Computed values

tetragonal RuPtGa2 intermetallic in P4/mmm, #123 by r²SCAN -> unscreened Drude plasma frequency ħω_p 4.95 eV, smallest eigenvalue of the unscreened plasma frequency tensor 4.84 eV, lowest volume plasmon energy E_p 20.10 eV, solar absorptance of an opaque sample 47 %, VLT (10 nm film) 23 %, width of the energy range where the principal components of Re ε differ in sign 0.00 eV
Ir3Te2Se6 in R-3 by r²SCAN -> unscreened Drude plasma frequency ħω_p 2.36 eV, smallest eigenvalue of the unscreened plasma frequency tensor 1.71 eV, lowest volume plasmon energy E_p 21.50 eV, solar absorptance of an opaque sample 59 %, VLT (10 nm film) 30 %, width of the energy range where the principal components of Re ε differ in sign 0.00 eV
orthorhombic LaCu7Zn5 intermetallic in Imm2, #44 by r²SCAN -> unscreened Drude plasma frequency ħω_p 4.84 eV, smallest eigenvalue of the unscreened plasma frequency tensor 4.54 eV, lowest volume plasmon energy E_p 12.28 eV, plasmonic FOM (−Re ε/Im ε) at 633 nm 1.1, solar absorptance of an opaque sample 27 %, VLT (10 nm film) 31 %
monoclinic La3Ni2Ga4 intermetallic in C2/m, #12 by r²SCAN -> unscreened Drude plasma frequency ħω_p 2.49 eV, smallest eigenvalue of the unscreened plasma frequency tensor 1.79 eV, lowest volume plasmon energy E_p 13.08 eV, plasmonic FOM (−Re ε/Im ε) at 633 nm 0.05, solar absorptance of an opaque sample 43 %, VLT (10 nm film) 25 %
monoclinic magnesium scandium sulfide (MgSc5S6) in C2/m, #12 by r²SCAN -> unscreened Drude plasma frequency ħω_p 3.76 eV, smallest eigenvalue of the unscreened plasma frequency tensor 2.92 eV, lowest volume plasmon energy E_p 2.60 eV, above-plasmon transparency window width 1.26 eV, plasmonic FOM (−Re ε/Im ε) at 633 nm 2.1, solar absorptance of an opaque sample 33 %
Co3IrGa4 in I4/mmm by r²SCAN -> unscreened Drude plasma frequency ħω_p 4.62 eV, smallest eigenvalue of the unscreened plasma frequency tensor 3.83 eV, lowest volume plasmon energy E_p 20.06 eV, solar absorptance of an opaque sample 47 %, VLT (10 nm film) 29 %, width of the energy range where the principal components of Re ε differ in sign 0.00 eV
Zr5Ge2Si2 in Cmce by r²SCAN -> unscreened Drude plasma frequency ħω_p 2.64 eV, smallest eigenvalue of the unscreened plasma frequency tensor 2.33 eV, lowest volume plasmon energy E_p 17.43 eV, solar absorptance of an opaque sample 48 %, VLT (10 nm film) 28 %, width of the energy range where the principal components of Re ε differ in sign 0.00 eV
cubic cobalt titanium sulfide (CoTi2S4) in Fd-3m, #227 by r²SCAN -> unscreened Drude plasma frequency ħω_p 1.37 eV, lowest volume plasmon energy E_p 20.62 eV, solar absorptance of an opaque sample 67 %, VLT (10 nm film) 53 %, interband ε_2 averaged over 800–2500 nm 11